Task: estimate the time-dependent r²SCAN result for Fe5Ir4 (space group I4/mmm).
Answer: energy loss at the strongest EEL peak by time-dependent density functional theory 29.2 eV